Simulation summary

1. Tl2ZnSnTe4 (I-42m, no. 121): DFT-HSE06 calculated band gap 0.8 eV
2. ordered K0.5Na0.5CuO2 (Cmcm, no. 63): r2SCAN+rVV10 density 4.00 g/cm³, energy above competing phases 19 meV/atom, cohesive energy 3.88 eV/atom
3. BaNiS2 (P4/nmm, no. 129): DFT-PBEsol density 5.24 g/cm³, states at Fermi level 0.33 per eV per atom [experimental value: density 4.94 g/cm³ (tetragonal, single crystal, directly measured density)]
4. NbVCl6 (P-31m): r2SCAN+rVV10 volume 24 Å³ per atom